{"compound": "barium tritelluride", "space_group": "P-421m", "method": "HSE06@PBE", "theoretical electronic band gap [eV]": 1.12}
{"compound": "HfSiO4", "space_group": "I41md", "method": "HSE06@PBE", "theoretical electronic band gap [eV]": 5.09, "experiment": "HfSiO4 (amorphous): band gap 6.0 eV"}
{"compound": "Ga3ScAl2N6", "space_group": "P31m", "method": "GW (G0W0 from PBE)", "theoretical electronic band gap [eV]": 3.94}
{"compound": "BiAsS3", "system": "2D form", "method": "LDA", "theoretical electronic band gap [eV]": 0.89}